| crystal | symmetry | functional | result |
|---|---|---|---|
| LuSc₅Se₄S₄ | P-1 | DFT (r2SCAN) | average nearest-neighbor distance around Lu (CN = 6) 2.691 angstrom |
| Fr3YLu2S6 | C2/m | hybrid DFT (HSE06) | average nearest-neighbor distance around Lu (CN = 6) 2.736 angstrom; average nearest-neighbor distance around Y (CN = 6) 2.773 angstrom |